{"formula": "CsKH2I4", "sg": "I422", "case": "at 0.5 GPa", "xc": "DFT (r2SCAN)", "computed band gap Eg [eV]": 4.16}
{"formula": "Cd2ZnSeS2", "sg": "Cmc21, orthorhombic", "xc": "DFT (r2SCAN)", "computed band gap Eg [eV]": 1.68}